First-principles data

formula & space group & system & theory & remark & result \\
\hline
SnCSi6 & P-42m, #111 & -1.5% (001) biaxial strain & DFT (PBEsol) & - & energy difference ΔE with respect to the unstrained lattice 4.319 meV/atom; ⟨σ_∥⟩ (tension positive) -2.489 GPa \\
Sr2ScReO6 & Fm-3m & +0.75% biaxial strain in the (001) plane & SevenNet-l3i5 (machine-learned potential) & - & energy difference ΔE with respect to the unstrained lattice 1.376 meV/atom; ⟨σ_∥⟩ (tension positive) 2.188 GPa \\
GeSi2N4 & Pm, #6 & uniaxial strain ∥ [100]: +1% & PET-OMAD-S (machine-learned potential) & - & energy difference ΔE with respect to the unstrained lattice 0.929 meV/atom; applied uniaxial stress (σ > 0 for tension) 2.641 GPa \\
Mg3CdTe4 & P-43m, #215 & +1.12% [001]/[110] shear strain & PET-OMat-S (machine-learned potential) & - & energy difference ΔE with respect to the unstrained lattice 0.211 meV/atom; shear stress σ_s 0.175 GPa \\
GeMoO5 & Pmn2_1, #31 & uniaxial strain ∥ [010]: +1.5% & DFT (PBEsol) & doubtful & energy difference ΔE with respect to the unstrained lattice 3.061 meV/atom \\
Mg4Zn3O7 & Cm, #8 & uniaxial strain ∥ [001]: -1.5% & DFT (PBEsol) & - & energy difference ΔE with respect to the unstrained lattice 1.974 meV/atom; applied uniaxial stress (σ > 0 for tension) -4.236 GPa \\
lithium orthothiophosphate & I-42m, #121 & uniaxial strain ∥ [110]: +2% & PET-OMat-S (machine-learned potential) & - & energy difference ΔE with respect to the unstrained lattice 0.614 meV/atom; applied uniaxial stress (σ > 0 for tension) 0.495 GPa \\
rhenium ditelluride & Pa-3, #205 & +0.8% (110) biaxial strain & CHGNet 0.3.0 (machine-learned potential) & - & energy difference ΔE with respect to the unstrained lattice 1.417 meV/atom; ⟨σ_∥⟩ (tension positive) 1.230 GPa \\
LaMn2Li3 & P6/mmm, #191 & uniaxial strain ∥ [1-100]: -1.2% & PET-OMat-S (machine-learned potential) & - & energy difference ΔE with respect to the unstrained lattice 0.244 meV/atom; applied uniaxial stress (σ > 0 for tension) -0.351 GPa \\
413 MAX phase Ti4AlN3 & - & uniaxial strain ∥ [11-20]: +1.2% & PET-MAD-S 1.6 (machine-learned potential) & - & energy difference ΔE with respect to the unstrained lattice 1.531 meV/atom; applied uniaxial stress (σ > 0 for tension) 3.667 GPa \\
Sr2RuNbO6 & P4/mmm, #123 & +2% strain along the [001] axis, no transverse cell relaxation & SevenNet-0 (machine-learned potential) & - & energy difference ΔE with respect to the unstrained lattice 3.841 meV/atom; applied uniaxial stress (σ > 0 for tension) 4.537 GPa \\
Mg3CdZn2O6 & Cm, #8 & +2% (001) biaxial strain & DFT (PBEsol) & - & energy difference ΔE with respect to the unstrained lattice 4.175 meV/atom; ⟨σ_∥⟩ (tension positive) 2.729 GPa \\
cadmium(II) telluride & - & +1% (111) biaxial strain & r2SCAN meta-GGA & - & energy difference ΔE with respect to the unstrained lattice 1.340 meV/atom; ⟨σ_∥⟩ (tension positive) 0.707 GPa \\
BaAgAs & P63/mmc & -0.75% uniaxial strain along [0001] & TPSS & - & energy difference ΔE with respect to the unstrained lattice 0.284 meV/atom; applied uniaxial stress (σ > 0 for tension) -0.387 GPa \\
Pt3PdGeSi3 & Pm, #6 & under biaxial strain of +4.5% in the (100) plane, other dimensions fixed & PET-OMat-S (machine-learned potential) & - & energy difference ΔE with respect to the unstrained lattice 55.69 meV/atom; ⟨σ_∥⟩ (tension positive) 11.04 GPa \\
ScInN2 & R-3m, #166 & +1.2% (0001) biaxial strain & PET-OMAD-S (machine-learned potential) & - & energy difference ΔE with respect to the unstrained lattice 4.277 meV/atom; ⟨σ_∥⟩ (tension positive) 4.748 GPa \\
BaSrBi6 & P4/mmm, #123 & uniaxial strain ∥ [100]: -3% & PET-OMAD-S (machine-learned potential) & - & energy difference ΔE with respect to the unstrained lattice 3.186 meV/atom; applied uniaxial stress (σ > 0 for tension) -1.051 GPa \\
α-Sn & Fd-3m & +3% uniaxial strain along [111], other dimensions held & GFN1-xTB (tight binding) & - & energy difference ΔE with respect to the unstrained lattice 9.257 meV/atom; applied uniaxial stress (σ > 0 for tension) 2.826 GPa \\
In3GaSe3S & P3m1, #156 & +1.2% (0001) biaxial strain & r²SCAN+rVV10 & - & energy difference ΔE with respect to the unstrained lattice 2.320 meV/atom; ⟨σ_∥⟩ (tension positive) 1.105 GPa \\
Bi3Se4Br & C2/m, #12 & +1.6% strain along the [010] axis, no transverse cell relaxation & DFT (PBEsol) & - & energy difference ΔE with respect to the unstrained lattice 1.601 meV/atom; applied uniaxial stress (σ > 0 for tension) 1.163 GPa \\
Ga3B3N5As & P3m1, #156 & -2.4% (0001) biaxial strain & PBE+D3(BJ) & - & energy difference ΔE with respect to the unstrained lattice 17.14 meV/atom; ⟨σ_∥⟩ (tension positive) -11.78 GPa \\
L10 NiFe & P4/mmm, #123 & +1% (001) biaxial strain & PET-OMat-S (machine-learned potential) & - & energy difference ΔE with respect to the unstrained lattice 1.410 meV/atom; ⟨σ_∥⟩ (tension positive) 1.972 GPa \\
BiSbSe2Te & - & sheet, +4% uniaxial strain along a shortest lattice vector, other dimensions held & PBE+D3(BJ) & - & energy difference ΔE with respect to the unstrained lattice 8.459 meV/atom; 2D uniaxial stress σ (positive in tension) 2.309 N/m \\
LuLaTe6 & - & sheet, -0.75% biaxial strain in its plane & PET-MAD-S 1.6 (machine-learned potential) & - & energy difference ΔE with respect to the unstrained lattice 1.513 meV/atom; avg. in-plane σ_2D (tension > 0) -1.392 N/m \\